First-principles data

Compound & Space group & Functional & Result \\
\hline
cubic BaCaFeS₆Sr & F-43m, no. 216 & r2SCAN & formation energy -1.32 eV per atom \\
hexagonal CuPZn & P-62m, no. 189 & r2SCAN & density of states within about 0.2 eV of the Fermi level 0.270 states/eV per atom \\